DFT results

Q: What does DFT (PBEsol) give for BaZrO3 (R-3) (remark: doubtful)?
A: The hole mass (harmonic mean over directions) is 2.887 m_e.

Task: estimate the DFT-LDA result for Sr2CaGa2P4 (strontium calcium gallium phosphide) (P1, No. 1).
Answer: hole mass (harmonic mean over directions) 0.292 m_e

Q: What does DFT (PBEsol) give for AsF6K (C2/m, No. 12) (remark: doubtful)?
A: The hole mass (harmonic mean over directions) is 8.031 m_e.

Q: What does DFT-LDA give for Cd4MgS3Te2 (I-4m2, No. 119) (remark: doubtful)?
A: The hole mass (harmonic mean over directions) is 0.254 m_e.

Q: What does DFT (PBEsol) give for AsH3K3Na3P2 (R3, No. 146)?
A: The hole mass (harmonic mean over directions) is 0.967 m_e, the shear modulus (Hill average) is 9.09 GPa, the Young's modulus (Hill average) is 23.35 GPa, the highest zone-centre vibration of the computed cell is 2143 cm⁻¹, the energy of mixing from KNaPH and KNaAsH in the P3m1 structure is 0.713 meV/atom and the Poisson's ratio (Hill average) is 0.284.

Task: estimate the HISS result for LaLu2AlO6 (lanthanum lutetium aluminum oxide) (Pmn21, No. 31) (remark: doubtful).
Answer: hole mass (harmonic mean over directions) 2.270 m_e

Task: estimate the HISS result for a sheet of Pb2CdO2I2 (C2/m) (1 layer) (remark: doubtful).
Answer: hole mass (harmonic mean over directions) 0.690 m_e

Q: What does SCAN+rVV10 give for Al2As2GaIn3P4 (Cm, No. 8)?
A: The hole mass (harmonic mean over directions) is 0.213 m_e.

Q: What does r2SCAN meta-GGA give for Ba2SiGeTe6 (P1) (remark: doubtful)?
A: The hole mass (harmonic mean over directions) is 0.422 m_e.

Q: What does DFT (PBEsol) give for BrI2Li3 (Imm2, No. 44) (remark: doubtful)?
A: The hole mass (harmonic mean over directions) is 1.160 m_e.

Q: What does TM give for AgZn2AlSe4 (silver zinc aluminum selenide) (I-42m, No. 121)?
A: The hole mass (harmonic mean over directions) is 0.358 m_e.

Q: What does DFT (PBEsol) give for CuZnCdInS4 (I-4)?
A: The hole mass (harmonic mean over directions) is 0.343 m_e, the shear modulus (Hill average) is 25.63 GPa, the Young's modulus (Hill average) is 68.86 GPa, the highest zone-centre vibration of the computed cell is 321.5 cm⁻¹, the energy of mixing from CuCd2InS4 and CuZn2InS4 in the I-42m structure is -0.192 meV/atom and the Poisson's ratio (Hill average) is 0.343.

Q: What does r2SCAN meta-GGA give for Sn2GeSiO8 (C2) (remark: doubtful)?
A: The hole mass (harmonic mean over directions) is 5.907 m_e.

Q: What does r2SCAN meta-GGA give for SnAt2 (P63mc)?
A: The hole mass (harmonic mean over directions) is 0.463 m_e.

Q: What does mBJ give for Ca3MgO3S (Amm2, No. 38)?
A: The hole mass (harmonic mean over directions) is 0.965 m_e.

Task: estimate the r2SCAN meta-GGA result for AgAlSeTe (I212121, No. 24).
Answer: hole mass (harmonic mean over directions) 0.500 m_e and energy of mixing from AgAlTe2 and AgAlSe2 in the I-42d structure 14.98 meV/atom

Q: What does r²SCAN+rVV10 give for Ag2Cu3F8 (silver copper fluoride) (C2/m, No. 12) (remark: doubtful)?
A: The hole mass (harmonic mean over directions) is 2.123 m_e.

Task: estimate the r²SCAN+D3(BJ) result for BrCl (Cmcm, No. 63).
Answer: hole mass (harmonic mean over directions) 1.591 m_e, shear modulus (Hill average) 6.70 GPa, Young's modulus (Hill average) 16.84 GPa and Poisson's ratio (Hill average) 0.257

Q: What does r2SCAN meta-GGA give for GaO7ScSi2 (C2, No. 5)?
A: The hole mass (harmonic mean over directions) is 2.163 m_e, the shear modulus (Hill average) is 79.06 GPa, the Young's modulus (Hill average) is 206.8 GPa, the Poisson's ratio (Hill average) is 0.308, the longitudinal speed of sound in a polycrystal is 8.518 km/s and the transverse speed of sound in a polycrystal is 4.488 km/s.

Task: estimate the rev-vdW-DF2 result for Bi3S8Sb (Cm, No. 8) (remark: doubtful).
Answer: hole mass (harmonic mean over directions) 0.305 m_e

Q: What does rev-vdW-DF2 give for GeS2Se2Sn (Cm, No. 8) (remark: doubtful: differences from other cells or methods may come from unequal k-meshes, smearings or other settings)?
A: The hole mass (harmonic mean over directions) is 0.567 m_e.

Q: What does PBEsol+D3(BJ) give for a 2D form of Al2Mg2Se3Te2 (P-3m1, No. 164) (2-layer slab)?
A: The hole mass (harmonic mean over directions) is 0.507 m_e.

Task: estimate the r2SCAN meta-GGA result for Cs4SeTe5 (Cm, No. 8).
Answer: hole mass (harmonic mean over directions) 2.182 m_e and energy of mixing from Cs2Te3 and Cs2Se3 in the Cmc21 structure 23.71 meV/atom

Q: What does SCAN+rVV10 give for CsKPdH4 (I-4m2) (remark: doubtful)?
A: The hole mass (harmonic mean over directions) is 7.385 m_e.